Computed values

| Compound | Space group | Method | Remark | Maximum spin magnetic moment on a single atom [μB] | Poisson's ratio (Hill) | Polycrystalline longitudinal sound velocity [km/s] | Aggregate shear-wave velocity VS [km/s] | ΘD (elastic) [K] |
|---|---|---|---|---|---|---|---|---|
| barium zirconium manganese oxide Ba₂ZrMnO₆ | Fm-3m, cubic | DFT (PBEsol) | not the ground state | 2.479 | 0.243 | 6.908 | 4.024 | 566.9 |